Simulation summary

amorphous InGaZnO4 (cooled at 3 K/ps), O atom (neighbours In at 2.05 Å (which has 5 O), In at 2.06 Å (4 O), In at 2.17 Å (5 O); 3.0 Å from the defect) at an O vacancy (charge +2; the missing O was bonded to 2 In, 1 Ga and 1 Zn; nearest metals In at 2.4 Å, In at 2.5 Å, Zn at 2.5 Å, Ga at 2.9 Å and Ga at 3.4 Å), 1 eV broadening, energy scale calibrated to ZnO's measured peak / r2SCAN with half a core hole (remark: such values missed their lab check; a learned potential made the glass) / photon energy at which the O K-edge absorption cross section first reaches 0.25 Mb: 530.76 eV / center of gravity of the O K-edge absorption from 528 to 548 eV: 537.91 eV / photon energy of the 1st of 2 absorption maxima at the oxygen K edge: 533.0 eV / O K-edge absorption peak energy (2nd of 2 peaks): 535.8 eV